Relaxed structures from a DFT study of Zr on Ta's site at the 1/2⟨111⟩ edge dislocation in Ta (Im-3m)

They can include metastable forms and reference structures, such as a clean host or a free molecule. Learned potentials proposed many of the starting structures, and made any amorphous part.

The defect in the dipole's cell (Ta413Zr), relaxed in PBEsol with the first 234 atoms held:
414
Lattice="32.7401 0 0 0.522 27.8847 -2.6796 0 0 8.0389" pbc="T T T"
Ta 11.855 17.828 -1.352
Ta 14.636 17.769 -1.359
Ta 6.124 22.392 -1.351
Ta 14.77 22.425 -1.352
Ta 9.01 22.459 -1.354
Ta 11.891 22.471 -1.352
Ta 6.016 26.922 -1.368
Ta 8.977 27.024 -1.365
Ta 6.289 17.736 -1.341
Ta 9.064 17.816 -1.35
Ta 11.919 27.045 -1.347
Ta 14.866 26.98 -1.337
Ta 6.184 5.792 -0.051
Ta 9.29 5.956 -0.074
Ta 5.526 10.532 -0.064
Ta 8.22 10.731 -0.057
Ta 3.452 1.175 -0.011
Ta 6.456 1.334 -0.024
Ta 15.372 1.312 -0.002
Ta 9.433 1.44 -0.022
Ta 12.394 1.43 0
Ta 24.4 5.441 -0.013
Ta 27.278 5.415 -0.011
Ta 30.16 5.448 -0.01
Ta 0.31 5.53 -0.017
Ta 21.514 5.519 -0.007
Ta 3.221 5.647 -0.031
Ta 18.609 5.633 0.006
Ta 15.654 5.775 0.022
Ta 24.496 10.09 -0.008
Ta 27.282 10.057 -0.012
Ta 30.071 10.093 -0.016
Ta 21.73 10.191 0.004
Ta 32.836 10.195 -0.029
Ta 2.827 10.346 -0.049
Ta 18.999 10.337 0.022
Ta 16.301 10.52 0.037
Ta 13.612 10.721 0.035
Ta 10.917 10.816 -0.008
Ta 5.425 15.317 -0.012
Ta 16.416 15.313 -0.011
Ta 8.166 15.443 -0.017
Ta 13.68 15.44 -0.005
Ta 10.923 15.487 -0.01
Ta 5.278 20.05 0.007
Ta 8.097 20.133 -0.005
Ta 13.757 20.134 -0.019
Ta 10.927 20.164 -0.012
Ta 8.014 24.724 -0.022
Ta 13.852 24.733 -0.004
Ta 10.933 24.766 -0.014
Ta 12.561 5.95 0.053
Ta 7.46 8.271 1.176
Ta 10.058 8.4 1.231
Ta 2.375 3.358 1.334
Ta 17.459 3.445 1.331
Ta 5.379 3.523 1.317
Ta 14.437 3.62 1.349
Ta 8.407 3.675 1.308
Ta 11.422 3.705 1.332
Ta 26.337 7.727 1.329
Ta 29.168 7.74 1.324
Ta 23.509 7.775 1.338
Ta 31.992 7.807 1.313
Ta 2.052 7.918 1.29
Ta 4.8 8.064 1.252
Ta 1.853 12.686 1.319
Ta 18.179 12.797 1.345
Ta 4.556 12.866 1.307
Ta 7.261 13.045 1.297
Ta 10 13.134 1.318
Ta 15.557 17.735 1.316
Ta 7.211 17.77 1.335
Ta 9.994 17.827 1.328
Ta 12.784 17.816 1.326
Ta 7.087 22.419 1.327
Ta 9.971 22.469 1.326
Ta 12.85 22.462 1.329
Ta 15.854 26.941 1.343
Ta 7.006 26.964 1.311
Ta 9.959 27.041 1.319
Ta 12.899 27.032 1.338
Ta 20.7 7.869 1.353
Ta 17.931 8 1.388
Ta 15.235 8.176 1.435
Ta 15.479 12.982 1.357
Ta 12.756 13.113 1.352
Ta 12.629 8.385 1.503
Ta 4.202 5.692 2.644
Ta 7.202 5.856 2.614
Ta 10.363 5.958 2.646
Ta 1.011 10.242 2.645
Ta 3.728 10.404 2.624
Ta 6.424 10.602 2.617
Ta 9.121 10.777 2.63
Ta 4.454 1.229 2.664
Ta 16.371 1.258 2.674
Ta 7.45 1.376 2.654
Ta 13.385 1.398 2.68
Ta 10.42 1.453 2.664
Ta 25.359 5.426 2.667
Ta 28.238 5.42 2.67
Ta 22.477 5.488 2.669
Ta 31.122 5.47 2.668
Ta 1.277 5.566 2.659
Ta 19.581 5.592 2.681
Ta 16.645 5.724 2.694
Ta 13.601 5.907 2.734
Ta 25.423 10.071 2.669
Ta 28.213 10.061 2.667
Ta 30.996 10.12 2.661
Ta 22.649 10.151 2.679
Ta 19.905 10.285 2.695
Ta 17.199 10.456 2.713
Ta 14.51 10.66 2.716
Ta 11.815 10.803 2.696
Ta 3.613 15.205 2.676
Ta 17.322 15.259 2.665
Ta 6.336 15.366 2.664
Ta 14.595 15.405 2.675
Ta 9.084 15.467 2.664
Ta 11.843 15.481 2.672
Ta 6.216 20.083 2.682
Ta 9.04 20.15 2.671
Ta 14.699 20.112 2.657
Ta 11.871 20.161 2.666
Ta 6.058 24.664 2.655
Ta 8.988 24.746 2.66
Ta 14.828 24.707 2.678
Ta 11.906 24.763 2.67
Ta 8.321 8.349 3.827
Ta 5.696 8.124 3.917
Ta 0.395 3.265 4.02
Ta 3.371 3.411 4.008
Ta 18.457 3.39 4.005
Ta 6.389 3.582 3.99
Ta 15.448 3.561 4.022
Ta 9.412 3.696 3.997
Ta 12.428 3.689 4.02
Ta 27.281 7.724 4.008
Ta 0.189 7.84 3.988
Ta 21.633 7.833 4.026
Ta 24.45 7.754 4.015
Ta 30.111 7.757 4.001
Ta 2.975 7.963 3.957
Ta 10.906 8.393 4.021
Ta 2.755 12.745 3.994
Ta 19.079 12.739 4.021
Ta 5.456 12.93 3.983
Ta 16.379 12.921 4.033
Ta 8.17 13.087 3.979
Ta 10.92 13.139 4.009
Ta 13.668 13.081 4.038
Ta 5.37 17.695 4.024
Ta 8.136 17.797 4.011
Ta 10.925 17.831 4.008
Ta 13.711 17.797 4.004
Ta 8.049 22.442 4.005
Ta 13.809 22.446 4.009
Ta 10.931 22.473 4.006
Ta 5.021 26.875 3.994
Ta 7.993 26.998 3.992
Ta 10.939 27.048 4.005
Ta 13.882 27.01 4.021
Ta 18.849 7.953 4.055
Ta 16.126 8.109 4.093
Ta 13.497 8.335 4.184
Ta 17.372 1.202 5.349
Ta 5.456 1.284 5.339
Ta 8.444 1.413 5.335
Ta 26.318 5.417 5.347
Ta 29.198 5.43 5.35
Ta 23.439 5.462 5.347
Ta 32.085 5.498 5.346
Ta 2.246 5.605 5.333
Ta 5.189 5.74 5.317
Ta 8.249 5.922 5.276
Ta 26.352 10.06 5.348
Ta 29.143 10.073 5.346
Ta 31.918 10.155 5.336
Ta 1.921 10.292 5.318
Ta 4.627 10.466 5.299
Ta 7.32 10.672 5.3
Ta 10.018 10.806 5.327
Ta 7.25 15.409 5.342
Ta 10.004 15.482 5.346
Ta 12.814 20.15 5.343
Ta 9.983 20.16 5.349
Ta 7.038 24.697 5.336
Ta 9.961 24.76 5.342
Ta 2.45 1.121 5.352
Ta 11.407 1.449 5.353
Ta 14.378 1.357 5.36
Ta 20.549 5.554 5.356
Ta 17.63 5.677 5.368
Ta 14.644 5.837 5.394
Ta 11.507 5.959 5.377
Ta 23.571 10.117 5.355
Ta 20.815 10.236 5.369
Ta 18.097 10.394 5.388
Ta 15.404 10.589 5.397
Ta 12.712 10.77 5.39
Ta 4.518 15.263 5.351
Ta 15.508 15.362 5.352
Ta 12.762 15.465 5.354
Ta 7.156 20.11 5.358
Ta 12.879 24.753 5.352
Ta 9.189 8.391 6.52
Ta 3.892 8.011 6.624
Ta 6.586 8.191 6.572
Ta 1.382 3.31 6.697
Ta 19.451 3.338 6.679
Ta 4.373 3.466 6.682
Ta 16.456 3.501 6.696
Ta 7.401 3.637 6.664
Ta 10.419 3.708 6.684
Ta 13.432 3.663 6.708
Ta 25.393 7.737 6.691
Ta 28.225 7.728 6.686
Ta 22.569 7.802 6.701
Ta 31.052 7.78 6.677
Ta 1.123 7.877 6.66
Ta 19.771 7.909 6.722
Ta 0.948 12.629 6.683
Ta 19.98 12.682 6.695
Ta 3.656 12.804 6.67
Ta 17.279 12.858 6.708
Ta 6.357 12.991 6.659
Ta 14.575 13.037 6.719
Ta 9.083 13.117 6.666
Ta 11.839 13.132 6.7
Ta 17.023 8.051 6.76
Ta 14.357 8.252 6.83
Ta 11.758 8.401 6.805
Ta 25.485 17.089 -1.387
Ta 22.79 17.287 -1.398
Ta 20.102 17.487 -1.389
Ta 17.388 17.65 -1.372
Zr 26.78 21.91 -1.365
Ta 23.526 22.05 -1.387
Ta 20.569 22.209 -1.369
Ta 17.657 22.333 -1.359
Ta 26.806 26.438 -1.354
Ta 23.834 26.529 -1.361
Ta 20.838 26.684 -1.352
Ta 3.027 26.774 -1.358
Ta 28.183 17.068 -1.327
Ta 30.883 17.232 -1.304
Ta 0.833 17.429 -1.307
Ta 3.543 17.598 -1.325
Ta 30.065 21.994 -1.3
Ta 33.049 22.154 -1.328
Ta 3.231 22.284 -1.34
Ta 29.775 26.487 -1.341
Ta 32.765 26.617 -1.347
Ta 17.841 26.847 -1.34
Ta 24.688 19.528 -0.186
Ta 22.068 19.773 -0.087
Ta 19.351 19.931 -0.057
Ta 27.27 0.844 -0.006
Ta 24.328 0.877 -0.026
Ta 30.219 0.898 0.004
Ta 0.453 1.021 -0.001
Ta 21.367 0.988 -0.026
Ta 18.373 1.149 -0.014
Ta 27.289 14.735 -0.009
Ta 24.534 14.793 -0.039
Ta 30.038 14.804 0.018
Ta 21.821 14.959 -0.034
Ta 32.748 14.967 0.01
Ta 2.709 15.147 0.001
Ta 19.123 15.143 -0.024
Ta 27.278 19.429 0.026
Ta 2.488 19.925 0.032
Ta 16.571 20.053 -0.029
Ta 25.771 24.236 0
Ta 28.822 24.193 0.008
Ta 22.759 24.327 -0.018
Ta 31.848 24.321 -0.002
Ta 2.114 24.486 -0.016
Ta 19.751 24.499 -0.005
Ta 5.08 24.626 -0.024
Ta 16.785 24.639 0.002
Ta 29.855 19.572 0.149
Ta 32.497 19.773 0.063
Ta 26.303 3.126 1.327
Ta 29.221 3.146 1.336
Ta 23.383 3.18 1.318
Ta 32.152 3.228 1.34
Ta 20.44 3.291 1.316
Ta 26.364 12.4 1.325
Ta 29.126 12.42 1.332
Ta 23.61 12.477 1.322
Ta 31.872 12.527 1.331
Ta 20.882 12.623 1.331
Ta 26.382 17.054 1.309
Ta 23.685 17.214 1.285
Ta 21 17.426 1.287
Ta 4.453 17.648 1.349
Ta 18.297 17.6 1.302
Ta 24.587 21.974 1.275
Ta 1.287 22.199 1.349
Ta 21.552 22.162 1.307
Ta 4.198 22.323 1.335
Ta 18.622 22.295 1.317
Ta 15.73 22.399 1.327
Ta 27.793 26.434 1.332
Ta 24.826 26.493 1.321
Ta 30.769 26.52 1.337
Ta 21.839 26.627 1.325
Ta 1.025 26.668 1.329
Ta 4.026 26.826 1.318
Ta 18.839 26.793 1.336
Ta 29.082 17.116 1.366
Ta 31.777 17.3 1.377
Ta 1.731 17.49 1.367
Ta 27.953 21.9 1.412
Ta 31.06 22.055 1.371
Ta 25.559 19.479 2.495
Ta 25.448 14.761 2.648
Ta 22.723 14.898 2.641
Ta 22.96 19.706 2.568
Ta 20.267 19.884 2.612
Ta 17.503 20.017 2.644
Ta 22.357 0.946 2.652
Ta 25.312 0.857 2.657
Ta 28.253 0.852 2.677
Ta 31.205 0.931 2.683
Ta 1.451 1.07 2.675
Ta 19.371 1.095 2.662
Ta 28.211 14.745 2.681
Ta 30.944 14.852 2.696
Ta 0.908 15.028 2.687
Ta 20.024 15.085 2.652
Ta 0.659 19.828 2.733
Ta 3.414 19.969 2.701
Ta 26.8 24.168 2.667
Ta 29.829 24.223 2.687
Ta 23.774 24.264 2.652
Ta 20.748 24.442 2.67
Ta 32.857 24.378 2.673
Ta 3.108 24.536 2.66
Ta 17.768 24.596 2.681
Ta 28.127 19.463 2.804
Ta 30.723 19.644 2.792
Ta 25.621 21.914 3.909
Ta 27.276 3.123 4.009
Ta 21.424 3.248 3.995
Ta 24.357 3.153 4
Ta 30.196 3.167 4.017
Ta 24.525 12.441 4.002
Ta 27.285 12.396 4.007
Ta 30.044 12.448 4.013
Ta 21.788 12.571 4.006
Ta 32.782 12.576 4.008
Ta 27.285 17.045 4.011
Ta 24.586 17.152 3.966
Ta 21.897 17.359 3.962
Ta 2.636 17.546 4.041
Ta 19.204 17.547 3.976
Ta 16.474 17.695 3.992
Ta 22.544 22.111 3.979
Ta 32.062 22.108 4.038
Ta 2.264 22.243 4.024
Ta 19.595 22.253 3.992
Ta 5.163 22.358 4.012
Ta 16.692 22.368 4.004
Ta 25.82 26.451 4
Ta 28.785 26.464 4.014
Ta 22.839 26.572 4.001
Ta 31.766 26.567 4.015
Ta 2.026 26.721 4.005
Ta 19.839 26.737 4.012
Ta 16.845 26.897 4.023
Ta 29.984 17.17 4.05
Ta 32.674 17.366 4.055
Ta 29 21.941 4.061
Ta 26.417 19.431 5.242
Ta 23.836 19.631 5.208
Ta 26.292 0.841 5.344
Ta 23.345 0.904 5.333
Ta 20.371 1.04 5.338
Ta 26.367 14.74 5.339
Ta 23.627 14.84 5.318
Ta 20.923 15.024 5.329
Ta 18.224 15.202 5.34
Ta 21.175 19.832 5.283
Ta 18.431 19.976 5.314
Ta 15.636 20.084 5.334
Ta 24.782 24.221 5.326
Ta 27.833 24.225 5.334
Ta 1.118 24.435 5.348
Ta 21.754 24.383 5.344
Ta 4.096 24.582 5.337
Ta 29.234 0.867 5.359
Ta 32.197 0.973 5.361
Ta 29.127 14.768 5.372
Ta 31.848 14.907 5.373
Ta 1.809 15.088 5.363
Ta 31.607 19.712 5.439
Ta 1.571 19.878 5.402
Ta 4.344 20.01 5.372
Ta 30.84 24.271 5.361
Ta 18.758 24.549 5.358
Ta 15.804 24.676 5.36
Ta 28.996 19.498 5.521
Ta 25.331 3.135 6.683
Ta 28.248 3.129 6.692
Ta 22.405 3.211 6.675
Ta 31.172 3.195 6.698
Ta 25.444 12.415 6.682
Ta 28.206 12.402 6.69
Ta 22.697 12.521 6.683
Ta 30.959 12.484 6.692

The defect in the dipole's cell (Ta413Zr), relaxed in PBEsol with the first 235 atoms held:
414
Lattice="32.7401 0 0 0.522 27.8847 -2.6796 0 0 8.0389" pbc="T T T"
Ta 17.391 17.65 -1.373
Ta 11.855 17.828 -1.352
Ta 14.636 17.769 -1.359
Ta 14.77 22.425 -1.352
Ta 9.01 22.459 -1.354
Ta 11.891 22.471 -1.352
Ta 8.977 27.024 -1.365
Ta 9.064 17.816 -1.35
Ta 17.841 26.846 -1.341
Ta 11.919 27.045 -1.347
Ta 14.866 26.98 -1.337
Ta 6.184 5.792 -0.051
Ta 9.29 5.956 -0.074
Ta 5.526 10.532 -0.064
Ta 8.22 10.731 -0.057
Ta 18.372 1.148 -0.014
Ta 6.456 1.334 -0.024
Ta 15.372 1.312 -0.002
Ta 9.433 1.44 -0.022
Ta 12.394 1.43 0
Ta 24.4 5.441 -0.013
Ta 27.278 5.415 -0.011
Ta 30.16 5.448 -0.01
Ta 0.31 5.53 -0.017
Ta 21.514 5.519 -0.007
Ta 3.221 5.647 -0.031
Ta 18.609 5.633 0.006
Ta 15.654 5.775 0.022
Ta 24.496 10.09 -0.008
Ta 27.282 10.057 -0.012
Ta 30.071 10.093 -0.016
Ta 21.73 10.191 0.004
Ta 32.836 10.195 -0.029
Ta 2.827 10.346 -0.049
Ta 18.999 10.337 0.022
Ta 16.301 10.52 0.037
Ta 13.612 10.721 0.035
Ta 10.917 10.816 -0.008
Ta 19.126 15.146 -0.025
Ta 5.425 15.317 -0.012
Ta 16.416 15.313 -0.011
Ta 8.166 15.443 -0.017
Ta 13.68 15.44 -0.005
Ta 10.923 15.487 -0.01
Ta 8.097 20.133 -0.005
Ta 13.757 20.134 -0.019
Ta 16.574 20.053 -0.031
Ta 10.927 20.164 -0.012
Ta 16.786 24.638 0.001
Ta 8.014 24.724 -0.022
Ta 13.852 24.733 -0.004
Ta 10.933 24.766 -0.014
Ta 12.561 5.95 0.053
Ta 7.46 8.271 1.176
Ta 10.058 8.4 1.231
Ta 20.44 3.291 1.316
Ta 2.375 3.358 1.334
Ta 17.459 3.445 1.331
Ta 5.379 3.523 1.317
Ta 14.437 3.62 1.349
Ta 8.407 3.675 1.308
Ta 11.422 3.705 1.332
Ta 26.337 7.727 1.329
Ta 29.168 7.74 1.324
Ta 23.509 7.775 1.338
Ta 31.992 7.807 1.313
Ta 2.052 7.918 1.29
Ta 4.8 8.064 1.252
Ta 20.884 12.626 1.33
Ta 18.179 12.797 1.345
Ta 4.556 12.866 1.307
Ta 7.261 13.045 1.297
Ta 10 13.134 1.318
Ta 18.301 17.601 1.3
Ta 15.557 17.735 1.316
Ta 7.211 17.77 1.335
Ta 9.994 17.827 1.328
Ta 12.784 17.816 1.326
Ta 15.732 22.398 1.326
Ta 9.971 22.469 1.326
Ta 12.85 22.462 1.329
Ta 15.854 26.941 1.343
Ta 7.006 26.964 1.311
Ta 9.959 27.041 1.319
Ta 12.899 27.032 1.338
Ta 20.7 7.869 1.353
Ta 17.931 8 1.388
Ta 15.235 8.176 1.435
Ta 15.479 12.982 1.357
Ta 12.756 13.113 1.352
Ta 12.629 8.385 1.503
Ta 4.202 5.692 2.644
Ta 7.202 5.856 2.614
Ta 10.363 5.958 2.646
Ta 1.011 10.242 2.645
Ta 3.728 10.404 2.624
Ta 6.424 10.602 2.617
Ta 9.121 10.777 2.63
Ta 17.507 20.017 2.642
Ta 19.371 1.094 2.661
Ta 4.454 1.229 2.664
Ta 16.371 1.258 2.674
Ta 7.45 1.376 2.654
Ta 13.385 1.398 2.68
Ta 10.42 1.453 2.664
Ta 25.359 5.426 2.667
Ta 28.238 5.42 2.67
Ta 22.477 5.488 2.669
Ta 31.122 5.47 2.668
Ta 1.277 5.566 2.659
Ta 19.581 5.592 2.681
Ta 16.645 5.724 2.694
Ta 13.601 5.907 2.734
Ta 25.423 10.071 2.669
Ta 28.213 10.061 2.667
Ta 30.996 10.12 2.661
Ta 22.649 10.151 2.679
Ta 19.905 10.285 2.695
Ta 17.199 10.456 2.713
Ta 14.51 10.66 2.716
Ta 11.815 10.803 2.696
Ta 17.322 15.259 2.665
Ta 6.336 15.366 2.664
Ta 14.595 15.405 2.675
Ta 9.084 15.467 2.664
Ta 11.843 15.481 2.672
Ta 9.04 20.15 2.671
Ta 14.699 20.112 2.657
Ta 11.871 20.161 2.666
Ta 17.771 24.595 2.679
Ta 8.988 24.746 2.66
Ta 14.828 24.707 2.678
Ta 11.906 24.763 2.67
Ta 8.321 8.349 3.827
Ta 5.696 8.124 3.917
Ta 21.424 3.248 3.995
Ta 3.371 3.411 4.008
Ta 18.457 3.39 4.005
Ta 6.389 3.582 3.99
Ta 15.448 3.561 4.022
Ta 9.412 3.696 3.997
Ta 12.428 3.689 4.02
Ta 27.281 7.724 4.008
Ta 0.189 7.84 3.988
Ta 21.633 7.833 4.026
Ta 24.45 7.754 4.015
Ta 30.111 7.757 4.001
Ta 2.975 7.963 3.957
Ta 10.906 8.393 4.021
Ta 21.789 12.573 4.006
Ta 19.079 12.739 4.021
Ta 5.456 12.93 3.983
Ta 16.379 12.921 4.033
Ta 8.17 13.087 3.979
Ta 10.92 13.139 4.009
Ta 13.668 13.081 4.038
Ta 16.476 17.695 3.991
Ta 8.136 17.797 4.011
Ta 10.925 17.831 4.008
Ta 13.711 17.797 4.004
Ta 8.049 22.442 4.005
Ta 13.809 22.446 4.009
Ta 16.695 22.367 4.003
Ta 10.931 22.473 4.006
Ta 16.845 26.896 4.022
Ta 7.993 26.998 3.992
Ta 10.939 27.048 4.005
Ta 13.882 27.01 4.021
Ta 18.849 7.953 4.055
Ta 16.126 8.109 4.093
Ta 13.497 8.335 4.184
Ta 17.372 1.202 5.349
Ta 5.456 1.284 5.339
Ta 8.444 1.413 5.335
Ta 26.318 5.417 5.347
Ta 29.198 5.43 5.35
Ta 23.439 5.462 5.347
Ta 32.085 5.498 5.346
Ta 2.246 5.605 5.333
Ta 5.189 5.74 5.317
Ta 8.249 5.922 5.276
Ta 26.352 10.06 5.348
Ta 29.143 10.073 5.346
Ta 31.918 10.155 5.336
Ta 1.921 10.292 5.318
Ta 4.627 10.466 5.299
Ta 7.32 10.672 5.3
Ta 10.018 10.806 5.327
Ta 18.225 15.203 5.339
Ta 7.25 15.409 5.342
Ta 10.004 15.482 5.346
Ta 12.814 20.15 5.343
Ta 15.638 20.085 5.333
Ta 9.983 20.16 5.349
Ta 9.961 24.76 5.342
Ta 11.407 1.449 5.353
Ta 14.378 1.357 5.36
Ta 20.549 5.554 5.356
Ta 17.63 5.677 5.368
Ta 14.644 5.837 5.394
Ta 11.507 5.959 5.377
Ta 23.571 10.117 5.355
Ta 20.815 10.236 5.369
Ta 18.097 10.394 5.388
Ta 15.404 10.589 5.397
Ta 12.712 10.77 5.39
Ta 15.508 15.362 5.352
Ta 12.762 15.465 5.354
Ta 15.805 24.675 5.359
Ta 12.879 24.753 5.352
Ta 9.189 8.391 6.52
Ta 3.892 8.011 6.624
Ta 6.586 8.191 6.572
Ta 19.451 3.338 6.679
Ta 4.373 3.466 6.682
Ta 16.456 3.501 6.696
Ta 7.401 3.637 6.664
Ta 10.419 3.708 6.684
Ta 13.432 3.663 6.708
Ta 25.393 7.737 6.691
Ta 28.225 7.728 6.686
Ta 22.569 7.802 6.701
Ta 31.052 7.78 6.677
Ta 1.123 7.877 6.66
Ta 19.771 7.909 6.722
Ta 19.98 12.682 6.695
Ta 3.656 12.804 6.67
Ta 17.279 12.858 6.708
Ta 6.357 12.991 6.659
Ta 14.575 13.037 6.719
Ta 9.083 13.117 6.666
Ta 11.839 13.132 6.7
Ta 17.023 8.051 6.76
Ta 14.357 8.252 6.83
Ta 11.758 8.401 6.805
Ta 25.502 17.132 -1.395
Ta 22.811 17.309 -1.399
Ta 20.115 17.492 -1.39
Ta 26.591 21.931 -1.384
Ta 23.514 22.068 -1.387
Ta 20.56 22.208 -1.37
Ta 17.655 22.329 -1.36
Ta 6.124 22.395 -1.351
Ta 23.819 26.543 -1.359
Ta 26.793 26.455 -1.357
Ta 20.829 26.69 -1.351
Ta 3.016 26.768 -1.357
Ta 6.014 26.923 -1.368
Ta 28.199 17.053 -1.342
Ta 30.901 17.195 -1.307
Ta 0.852 17.415 -1.305
Ta 3.552 17.598 -1.324
Ta 6.292 17.736 -1.34
Ta 33.021 22.147 -1.325
Ta 3.224 22.287 -1.338
Ta 29.76 26.468 -1.344
Ta 32.75 26.599 -1.346
Ta 29.965 21.939 -1.24
Ta 24.743 19.579 -0.16
Ta 27.34 19.469 -0.087
Ta 22.095 19.78 -0.086
Ta 19.362 19.928 -0.054
Ta 27.273 0.845 -0.015
Ta 24.327 0.885 -0.027
Ta 30.218 0.89 0.002
Ta 0.447 1.011 0.001
Ta 21.362 0.996 -0.024
Ta 3.45 1.174 -0.011
Ta 27.28 14.741 -0.019
Ta 24.538 14.814 -0.042
Ta 30.039 14.786 0.013
Ta 21.828 14.971 -0.035
Ta 32.757 14.95 0.011
Ta 2.716 15.143 -0.001
Ta 2.502 19.926 0.037
Ta 5.283 20.054 0.007
Ta 25.749 24.208 -0.03
Ta 28.776 24.179 -0.012
Ta 22.728 24.341 -0.02
Ta 31.808 24.297 0.002
Ta 2.094 24.478 -0.016
Ta 19.738 24.5 -0.007
Ta 5.074 24.627 -0.026
Ta 32.528 19.758 0.076
Ta 29.916 19.511 0.177
Ta 26.305 3.126 1.326
Ta 29.223 3.142 1.335
Ta 23.383 3.183 1.318
Ta 32.152 3.225 1.34
Ta 26.359 12.406 1.322
Ta 29.12 12.414 1.33
Ta 23.609 12.486 1.32
Ta 31.871 12.517 1.33
Ta 1.856 12.682 1.318
Ta 26.402 17.09 1.295
Ta 23.706 17.243 1.281
Ta 21.016 17.435 1.286
Ta 4.461 17.65 1.35
Ta 27.717 21.905 1.272
Ta 24.536 22.007 1.271
Ta 1.268 22.196 1.347
Ta 21.539 22.162 1.304
Ta 4.194 22.328 1.336
Ta 18.621 22.29 1.316
Ta 7.088 22.422 1.327
Ta 27.785 26.433 1.327
Ta 24.815 26.498 1.319
Ta 30.757 26.514 1.335
Ta 21.828 26.637 1.325
Ta 1.012 26.658 1.33
Ta 4.018 26.824 1.318
Ta 18.833 26.795 1.336
Ta 29.1 17.078 1.357
Ta 31.799 17.266 1.374
Ta 1.75 17.481 1.369
Ta 30.999 22.017 1.378
Ta 25.616 19.527 2.498
Ta 25.448 14.777 2.64
Ta 22.731 14.913 2.641
Ta 20.03 15.089 2.65
Ta 22.993 19.721 2.581
Ta 20.282 19.883 2.614
Ta 28.252 0.846 2.674
Ta 25.311 0.858 2.657
Ta 31.203 0.921 2.682
Ta 22.355 0.952 2.654
Ta 1.447 1.065 2.676
Ta 28.203 14.74 2.671
Ta 30.951 14.826 2.697
Ta 0.918 15.016 2.685
Ta 3.619 15.202 2.675
Ta 28.188 19.431 2.702
Ta 0.686 19.821 2.737
Ta 3.424 19.973 2.705
Ta 6.219 20.085 2.682
Ta 26.757 24.184 2.651
Ta 29.802 24.25 2.659
Ta 23.739 24.283 2.653
Ta 20.733 24.448 2.669
Ta 32.823 24.364 2.672
Ta 3.091 24.534 2.659
Ta 6.056 24.666 2.654
Ta 30.787 19.575 2.829
Ta 27.277 3.123 4.008
Ta 24.358 3.157 3.999
Ta 30.197 3.163 4.016
Ta 0.395 3.264 4.02
Ta 27.28 12.397 4.004
Ta 30.04 12.438 4.011
Ta 24.523 12.45 3.999
Ta 32.783 12.569 4.006
Ta 2.758 12.742 3.994
Ta 27.301 17.058 3.994
Ta 30 17.124 4.048
Ta 24.602 17.183 3.961
Ta 21.914 17.373 3.962
Ta 2.65 17.541 4.042
Ta 19.212 17.548 3.975
Ta 5.375 17.696 4.024
Ta 25.527 21.958 3.952
Ta 22.52 22.117 3.98
Ta 32.048 22.094 4.037
Ta 2.252 22.244 4.024
Ta 19.589 22.249 3.992
Ta 5.159 22.363 4.011
Ta 28.772 26.446 4.012
Ta 25.806 26.471 3.996
Ta 22.826 26.587 4.001
Ta 31.75 26.553 4.017
Ta 2.014 26.714 4.006
Ta 19.831 26.742 4.011
Ta 5.018 26.876 3.994
Ta 32.696 17.342 4.057
Zr 28.826 21.917 4.054
Ta 26.485 19.486 5.198
Ta 23.877 19.656 5.235
Ta 26.291 0.847 5.339
Ta 23.344 0.912 5.333
Ta 20.367 1.044 5.338
Ta 26.361 14.753 5.329
Ta 23.633 14.859 5.318
Ta 20.929 15.031 5.327
Ta 21.195 19.834 5.282
Ta 18.438 19.972 5.315
Ta 24.741 24.243 5.331
Ta 1.09 24.419 5.349
Ta 21.729 24.398 5.344
Ta 4.084 24.582 5.336
Ta 7.037 24.698 5.335
Ta 29.232 0.866 5.36
Ta 32.193 0.966 5.364
Ta 2.449 1.12 5.352
Ta 29.123 14.755 5.362
Ta 31.856 14.884 5.375
Ta 1.816 15.081 5.361
Ta 4.521 15.261 5.351
Ta 1.588 19.876 5.407
Ta 4.35 20.015 5.375
Ta 7.158 20.112 5.358
Ta 27.738 24.224 5.361
Ta 30.794 24.246 5.371
Ta 18.75 24.549 5.356
Ta 29.059 19.444 5.505
Ta 31.645 19.686 5.468
Ta 25.332 3.139 6.681
Ta 28.25 3.13 6.691
Ta 22.405 3.213 6.675
Ta 31.173 3.193 6.698
Ta 1.382 3.308 6.697
Ta 25.44 12.424 6.679
Ta 28.2 12.401 6.686
Ta 22.697 12.528 6.682
Ta 30.957 12.474 6.691
Ta 0.95 12.624 6.682
